Calculated properties

Within PET-OMat-S (machine-learned potential), rhombohedral Co3NiTe8 (space group R-3) is found to have a formation energy per atom of -0.2 eV atom⁻¹. Within LDA, trigonal CsAgHfF6 (space group P312) is found to have a formation energy per atom of -3.3 eV atom⁻¹. triclinic Al4Se4BrClI2 (space group P1) was studied in HSE06+D3(BJ), where its formation energy per atom equals -1.1 eV atom⁻¹. Within PBEsol, tetragonal ScTa2Ru3 (space group P4/mmm) is found to have a formation energy per atom of -0.5 eV atom⁻¹. Within PBEsol, hexagonal Ti6In2P (space group P-62m) is found to have a formation energy per atom of -0.5 eV atom⁻¹. Within vdW-DF3-opt2, hexagonal SnMoS2Se2 (space group P-6m2) is found to have a formation energy per atom of -0.4 eV atom⁻¹. Within SCAN, W3VC2N2 (space group R-3m) (remark: doubtful: it includes the strain energy of another functional's geometry) is found to have a formation energy per atom of 0.0 eV atom⁻¹. Within PBEsol, Fe2RuGa3 (space group P4/mmm) is found to have a formation energy per atom of -0.2 eV atom⁻¹. orthorhombic AuSbS2 (space group Pnma) was studied in LDA, where its formation energy per atom equals -0.1 eV atom⁻¹. Within SevenNet-l3i5 (machine-learned potential), orthorhombic BaMgSe2 (space group Cmcm) is found to have a formation energy per atom of -1.6 eV atom⁻¹. Within PET-MAD-S 1.6 (machine-learned potential), Zn4Hg2Se4TeS (space group Cm) is found to have a formation energy per atom of -0.6 eV atom⁻¹. Within WC, monoclinic Y2CuGa3 (space group Cm) (remark: doubtful: it includes the strain energy of another functional's geometry) is found to have a formation energy per atom of -0.6 eV atom⁻¹. Cu3SbS2Te2 (space group Cmm2) was studied in PBEsol, where its formation energy per atom equals 0.0 eV atom⁻¹. Within SCAN, HgZn3S2Te2 (space group P3m1) (remark: doubtful: it includes the strain energy of another functional's geometry) is found to have a formation energy per atom of -0.5 eV atom⁻¹. Within PBEsol, orthorhombic NaHSe (space group Ama2) is found to have a formation energy per atom of -0.6 eV atom⁻¹. In the lab, NaHSe (phase not stated) shows a formation enthalpy of -27.8 kcal/mol (298 K). Within RPA@r²SCAN, tetragonal HfTiCu (space group I4mm) is found to have a formation energy per atom of -0.1 eV atom⁻¹.